Calculated properties

monoclinic F6K3Y | GGA-PBEsol (remark: the highest polar mode's) | zone-centre transverse optical phonon frequency: 407 1/cm
zincblende GaP [F-43m] | PBE0 | zone-centre transverse optical phonon frequency: 364 1/cm [measured: zone-centre TO phonon = 367 cm⁻¹ (zincblende, Raman)]
YVO4 [I41/amd] | GGA-PBEsol (remark: the highest polar mode's) | zone-centre transverse optical phonon frequency: 816 1/cm
rocksalt BrLi [Fm-3m] | r²SCAN+D4 | zone-centre transverse optical phonon frequency: 167 1/cm [measured: zone-centre TO phonon = 170.9 cm⁻¹ (300 K)]
zincblende SeZn [F-43m] | PET-OMAD, harmonic, on a structure that the potential relaxed and DFT didn't | zone-centre transverse optical phonon frequency: 208 1/cm [measured: zone-centre TO phonon = 206 cm⁻¹ (cubic)]
perovskite F3KMg | revPBE (remark: the highest polar mode's) | zone-centre transverse optical phonon frequency: 379 1/cm
CsCl-type BrTl | r²SCAN+D4 | zone-centre transverse optical phonon frequency: 34.6 1/cm [measured: zone-centre TO phonon = 43 cm⁻¹ (table mostly at 300 K)]
zincblende AlP [F-43m] | PET-OMAD, harmonic, on a structure that the potential relaxed and DFT didn't | zone-centre transverse optical phonon frequency: 431 1/cm [measured: zone-centre TO phonon = 13.2 THz]
CaH2O2 [P-3m1] | LDA (remark: the highest polar mode's) | zone-centre transverse optical phonon frequency: 3626 1/cm
B1 ClK | r²SCAN+rVV10 | zone-centre transverse optical phonon frequency: 155 1/cm [measured: zone-centre TO phonon = 142 cm⁻¹ (infrared reflectivity oscillator fit)]
LiF [Fm-3m] | AM05 | zone-centre transverse optical phonon frequency: 284 1/cm [measured: zone-centre TO phonon = 304 cm⁻¹ (far-infrared spectroscopy)]
LaVO4 [P21/c] | HSE06+D3 (remark: the highest polar mode's) | zone-centre transverse optical phonon frequency: 921 1/cm
delafossite CrCuO2 | GGA-PBE (remark: the highest polar mode's) | zone-centre transverse optical phonon frequency: 648 1/cm
Mg3Al2Si3O12 [Ia-3d] | r²SCAN0 (remark: the highest polar mode's) | zone-centre transverse optical phonon frequency: 1008 1/cm
B2 CsI | vdW-DF2 | zone-centre transverse optical phonon frequency: 56.9 1/cm [measured: zone-centre TO phonon = 64.2 cm⁻¹ (CsCl type, infrared absorption)]
scheelite-type O4SrW | r²SCAN (remark: the highest polar mode's) | zone-centre transverse optical phonon frequency: 808 1/cm
ilmenite NiO3Ti | HSE06 (remark: the highest polar mode's) | zone-centre transverse optical phonon frequency: 704 1/cm
altaite (PbTe) | LAK (remark: negative for an imaginary frequency, so the structure is unstable in this method) | zone-centre transverse optical phonon frequency: -56.4 1/cm [measured: zone-centre TO phonon = 32.2 cm⁻¹ (300 K)]
NaCl-type SnTe | rev-vdW-DF2 (remark: negative for an imaginary frequency, though too near zero to be told from a real one) | zone-centre transverse optical phonon frequency: -13.7 1/cm [measured: zone-centre TO phonon = 3.2 meV (rock salt, 4 K)]
cubic BaO3Zr [Pm-3m] | PBE+D3 (remark: the highest polar mode's) | zone-centre transverse optical phonon frequency: 492 1/cm
beta-Bi2Mo2O9 | HSE06 (remark: the highest polar mode's) | zone-centre transverse optical phonon frequency: 970 1/cm
wurtzite OZn [P63mc] | revPBE (remark: the highest polar mode's) | zone-centre transverse optical phonon frequency: 352 1/cm [measured: zone-centre TO phonon = 410 cm⁻¹ (wurtzite, 298 K, E1, Raman spectroscopy)]
orthorhombic YFeO3 [Pnma] | RPBE (remark: the highest polar mode's) | zone-centre transverse optical phonon frequency: 499 1/cm
rocksalt IRb | r²SCAN0 | zone-centre transverse optical phonon frequency: 74.9 1/cm [measured: zone-centre TO phonon = 75 cm⁻¹ (infrared reflectivity oscillator fit)]
zircon-type LuO4V [I41/amd] | r²SCAN (remark: the highest polar mode's) | zone-centre transverse optical phonon frequency: 828 1/cm
rock-salt KBr [Fm-3m] | GGA-PBEsol | zone-centre transverse optical phonon frequency: 112 1/cm [measured: zone-centre TO phonon = 118 cm⁻¹ (infrared absorption maximum)]
rocksalt SSr [Fm-3m] | rVV10 | zone-centre transverse optical phonon frequency: 183 1/cm [measured: zone-centre TO phonon = 185 cm⁻¹]
trippkeite As2CuO4 | RPBE (remark: it relaxed far from the starting structure; the highest polar mode's) | zone-centre transverse optical phonon frequency: 709 1/cm
CaF2 [Fm-3m] | BLYP | zone-centre transverse optical phonon frequency: 224 1/cm [measured: zone-centre TO phonon = 261 cm⁻¹]
gray tin (Sn) | AM05 | zone-centre transverse optical phonon frequency: 179 1/cm | longitudinal optical phonon frequency at the Γ point: 179 1/cm [measured: zone-centre TO phonon = 6 THz (α (diamond)), zone-centre LO phonon = 6 THz (α (diamond type))]
cubic F2Sr [Fm-3m] | GGA-PBE | zone-centre transverse optical phonon frequency: 195 1/cm [measured: zone-centre TO phonon = 225 cm⁻¹ (fluorite, 80 K)]
zincblende SZn | rVV10 | zone-centre transverse optical phonon frequency: 259 1/cm [measured: zone-centre TO phonon = 274 cm⁻¹ (zincblende)]